Simulation summary

One H2 molecule in amorphous Zr2Al2O7 was studied in transition-state theory on r2SCAN+rVV10 (remark: not checked against measurements; a learned potential made the glass; for the intact gas, which may also react with the glass; uncertain by an order of magnitude or more; a real film may be far more permeable; in some cells one of the path's saddles is unconfirmed, so the barrier may be too low, or a lower path may be missing, or the gas reacts beyond the saddle, or the gas only turns or shifts at the saddle), where its log10 of the permeability in mol/(m s Pa) (dilute gas, 25 °C, median over 5 cells) equals -54.4, its log10 of the permeability in mol/(m s Pa) (dilute gas, 200 °C, median over 5 cells) equals -39.4 and its log10 of the permeability in mol/(m s Pa) (dilute gas, 400 °C, median over 5 cells) equals -31.8. One He atom in amorphous GeO2 was studied in transition-state theory on r2SCAN on r2SCAN+rVV10 geometries (remark: not checked against measurements; a learned potential made the glass; uncertain by an order of magnitude or more; a real film may be far more permeable), where its log10 of the permeability in mol/(m s Pa) (dilute gas, 25 °C, median over 5 cells) equals -17.1, its log10 of the permeability in mol/(m s Pa) (dilute gas, 200 °C, median over 5 cells) equals -15.6 and its log10 of the permeability in mol/(m s Pa) (dilute gas, 400 °C, median over 5 cells) equals -14.8.